At the r²SCAN+rVV10 level, amorphous 85.1HfO2-6.4Lu2O3-8.5TiO2 (mol%) (remark: a learned potential made the glass) shows an electronic dielectric constant of 4.54 and a static dielectric constant of 21.9.

At the r²SCAN+rVV10 level, amorphous Ge40Se39S21 (remark: a learned potential made the glass) shows an electronic dielectric constant of 7.66 and a static dielectric constant of 14.2.

At the r²SCAN+rVV10 level, a-As40Se43Te17 (remark: a learned potential made the glass) shows an electronic dielectric constant of 10.2 and a static dielectric constant of 15.2.

According to r²SCAN+rVV10, a-P10Se80Te10 (remark: a learned potential made the glass) has an electronic dielectric constant of 8.77 and a static dielectric constant of 14.0.

At the r²SCAN+rVV10 level, amorphous 95Al2O3-5Ta2O5 (mol%) (remark: a learned potential made the glass) shows an electronic dielectric constant of 2.91 and a static dielectric constant of 8.75.

At the r²SCAN+rVV10 level, amorphous Al67Ba33 oxide (remark: a learned potential made the glass) shows an electronic dielectric constant of 2.86 and a static dielectric constant of 10.9.

According to r²SCAN+rVV10, amorphous 32.6In2O3-48.5SnO2-18.9Al2O3 (mol%) (remark: a learned potential made the glass) has an electronic dielectric constant of 4.00 and a static dielectric constant of 15.7.

At the r²SCAN+rVV10 level, a-Si0.61Ca0.15Mg0.13B0.11O0.748N0.612 (remark: a learned potential made the glass) shows an electronic dielectric constant of 3.10 and a static dielectric constant of 7.89.

At the r²SCAN+rVV10 level, amorphous 56.5HfO2-34.8SiO2-8.7La2O3 (mol%) (remark: a learned potential made the glass) shows an electronic dielectric constant of 3.62 and a static dielectric constant of 14.3.

According to r²SCAN+rVV10, amorphous 47.2Ta2O5-15.4Bi2O3-26TiO2-11.4HfO2 (mol%) (remark: a learned potential made the glass) has an electronic dielectric constant of 4.60 and a static dielectric constant of 24.3.

According to r²SCAN+rVV10, amorphous 50SiO2-19Nb2O5-31GeO2 (mol%) (remark: a learned potential made the glass; the cells have voids) has an electronic dielectric constant of 2.86 and a static dielectric constant of 7.63.

At the r²SCAN+rVV10 level, amorphous Al61Zr25Ti14 oxide (remark: a learned potential made the glass) shows an electronic dielectric constant of 3.71 and a static dielectric constant of 14.2.